DFT (r2SCAN) gives PuLuO4 in Fddd a volume per atom of 12.2 Å³ per atom.
r²SCAN+rVV10 gives Mg2SeS in P4/mmm a volume per atom of 18.9 Å³ per atom.